chalcopyrite CuGaTe2; DFT-PBEsol; computed minimum direct band gap: 0.34 eV; vs lab value: band gap 1.23 eV (chalcopyrite)
Sr-åkermanite (MgO7Si2Sr2), r2SCAN-optimized structure; QSGW; computed minimum direct band gap: 9.71 eV